DFT (PBE) predicts that CsCl-type ScAg has a density of states within about 0.2 eV of the Fermi energy of 0.870 states/eV per atom, a Fermi-surface average of v_F of 4.298 10⁵ m/s, a Voigt–Reuss–Hill shear modulus of 28.13 GPa, an aggregate Young's modulus Y (VRH) of 75.63 GPa, an elastic modulus C11 of 100.7 GPa and an elastic modulus C12 of 71.09 GPa.

MS2 gives HfTiNb2C2N2 (space group P3m1) (+2% uniaxial strain along [11-20]) a density of states within about 0.2 eV of the Fermi energy of 0.212 states/eV per atom.

DFT (PBEsol) gives Zr3Ag3Hg2 (space group Pmm2) (at 2 GPa) a density of states within about 0.2 eV of the Fermi energy of 0.615 states/eV per atom.

DFT-LDA predicts that NbSSe (space group P-6m2) has a density of states within about 0.2 eV of the Fermi energy of 0.881 states/eV per atom.

DFT (PBEsol) gives MnGa2SiO6 (space group P-6m2) a density of states within about 0.2 eV of the Fermi energy of 0.150 states/eV per atom, a degree of spin polarisation around E_F of 3.63 % and a highest spin moment of any atom of 3.884 μB.

DFT (PBEsol) gives MgZnTe2 (space group P4/mmm) a density of states within about 0.2 eV of the Fermi energy of 0.357 states/eV per atom and a Fermi-surface average of v_F of 3.915 10⁵ m/s.

DFT-LDA predicts that Ag6InSn (space group P4/mmm) ((100) plane strained biaxially by +2%) (remark: doubtful) has a density of states within about 0.2 eV of the Fermi energy of 0.270 states/eV per atom.

r2SCAN meta-GGA predicts that Ti3NiSi4 (space group Pm) (under uniaxial strain of +1.5% in the [001] direction, other dimensions fixed) has a density of states within about 0.2 eV of the Fermi energy of 0.545 states/eV per atom.

DFT (PBE) predicts that TiVO4 (space group I-4m2) (+0.5% [001] uniaxial strain) has a density of states within about 0.2 eV of the Fermi energy of 0.549 states/eV per atom, a degree of spin polarisation around E_F of 95.71 %, a highest spin moment of any atom of 0.795 μB, an E(ε) − E(0) of 0.089 meV/atom and a uniaxial stress (tension positive) of 0.453 GPa.

WC gives ReSSe (space group R3m) a density of states within about 0.2 eV of the Fermi energy of 0.679 states/eV per atom and a Fermi-surface average of v_F of 3.587 10⁵ m/s.

optB88-vdW gives elemental rhodium (space group Fm-3m) a density of states within about 0.2 eV of the Fermi energy of 1.347 states/eV per atom, a Fermi-surface average of v_F of 5.962 10⁵ m/s, a Voigt–Reuss–Hill shear modulus of 150.7 GPa, an aggregate Young's modulus Y (VRH) of 379.0 GPa, an elastic modulus C11 of 413.6 GPa and an elastic modulus C12 of 184.1 GPa. As measured, Rh (Fm-3m) has a shear modulus of 153 GPa, a Young's modulus of 372 GPa (fcc), a C11 of 413 GPa (single crystal) and a C12 of 194 GPa (fcc, 300 K).

r2SCAN meta-GGA gives FeCo (space group Pm-3m) (with the lattice vectors of TiCo) (remark: doubtful) a density of states within about 0.2 eV of the Fermi energy of 0.257 states/eV per atom, a Fermi-surface average of v_F of 7.216 10⁵ m/s and a degree of spin polarisation around E_F of 16.93 %.

PBE+D3 predicts that ZnGeN2 (space group P-6m2) has a density of states within about 0.2 eV of the Fermi energy of 0.358 states/eV per atom and a Fermi-surface average of v_F of 3.272 10⁵ m/s.

AM05 gives Ti3Nb2Cu5 (space group P3m1) (at 10 GPa) (remark: doubtful: the average over energy may be far from the value at the Fermi level itself, and can even change the other way) a density of states within about 0.2 eV of the Fermi energy of 0.916 states/eV per atom.

DFT (PBE) gives HfCo2 (space group Fd-3m) a density of states within about 0.2 eV of the Fermi energy of 1.341 states/eV per atom, a highest spin moment of any atom of 0.006 μB and a degree of spin polarisation around E_F of -39.60 %.

DFT (PBE) gives AuZn2Sn2 (space group Ccc2) a density of states within about 0.2 eV of the Fermi energy of 0.399 states/eV per atom.

r2SCAN+D3(BJ) gives purple plague (AuAl2) (space group Fm-3m) (on the lattice of AuGa2) a density of states within about 0.2 eV of the Fermi energy of 0.298 states/eV per atom, a Fermi-surface average of v_F of 11.24 10⁵ m/s, a Voigt–Reuss–Hill shear modulus of 43.98 GPa, an aggregate Young's modulus Y (VRH) of 115.1 GPa, an elastic modulus C11 of 141.1 GPa and an elastic modulus C12 of 79.69 GPa.

DFT (PBEsol) predicts that TaMoS3Se (space group P3m1) (-0.8% biaxial strain in the (0001) plane) has a density of states within about 0.2 eV of the Fermi energy of 0.407 states/eV per atom.

vdW-DF-cx gives MgAl4 (space group I4/mmm) (remark: doubtful) a density of states within about 0.2 eV of the Fermi energy of 0.389 states/eV per atom.

r2SCAN meta-GGA predicts that alpha-titanium (+1.8% [0001]/[1-100] shear strain) has a density of states within about 0.2 eV of the Fermi energy of 0.909 states/eV per atom, a Fermi-surface average of v_F of 3.109 10⁵ m/s, an E(ε) − E(0) of 0.971 meV/atom and a shear stress component of 0.988 GPa.

vdW-DF2 predicts that NbPtSe2Te2 (space group P2/m) has a density of states within about 0.2 eV of the Fermi energy of 0.744 states/eV per atom.

DFT (PBE) gives ordered In0.8Ga0.2Bi (space group I-4m2) (with the lattice vectors of In4GaSb5) (remark: doubtful) a density of states within about 0.2 eV of the Fermi energy of 0.094 states/eV per atom.

DFT (PBE) gives RuCoSi2 (space group P4/mmm) (at 6 GPa) a density of states within about 0.2 eV of the Fermi energy of 0.444 states/eV per atom.

DFT (PBEsol) gives ordered NiGe0.25Si0.75 (space group R3) (+2.4% [11-20]/[0001] shear strain) a density of states within about 0.2 eV of the Fermi energy of 0.345 states/eV per atom, an E(ε) − E(0) of 0.790 meV/atom and a shear stress component of 0.835 GPa.

r2SCAN meta-GGA gives Ag2Bi3 (space group P-3m1) a density of states within about 0.2 eV of the Fermi energy of 0.425 states/eV per atom.

PW91 gives V2W2CN3 (space group Pmm2) ((001)-plane biaxial strain: +2%, cell clamped out of plane) a density of states within about 0.2 eV of the Fermi energy of 0.329 states/eV per atom, an E(ε) − E(0) of 20.73 meV/atom and a mean biaxial stress (tension positive) of 16.06 GPa.

DFT (PBEsol) gives VNi2Si (space group Fm-3m) a density of states within about 0.2 eV of the Fermi energy of 0.849 states/eV per atom and a Fermi-surface average of v_F of 2.815 10⁵ m/s.

r2SCAN meta-GGA predicts that elemental selenium (space group C2/m) (at 1 GPa) (remark: doubtful) has a density of states within about 0.2 eV of the Fermi energy of 0.127 states/eV per atom.

DFT (PBE) predicts that ScVSi2 (space group Pmma) (at 5 GPa) has a density of states within about 0.2 eV of the Fermi energy of 0.880 states/eV per atom.

revPBE predicts that Mn6SnGeC2 (space group P4/mmm) (remark: doubtful: the average over energy may be far from the value at the Fermi level itself, and can even change the other way) has a density of states within about 0.2 eV of the Fermi energy of 0.790 states/eV per atom and a degree of spin polarisation around E_F of -37.97 %.

DFT (PBEsol) gives ZrNbF6 (space group Fm-3m) a density of states within about 0.2 eV of the Fermi energy of 0.974 states/eV per atom.

DFT (PBE) gives Mo4TiN5 (space group R-3m) a density of states within about 0.2 eV of the Fermi energy of 0.606 states/eV per atom.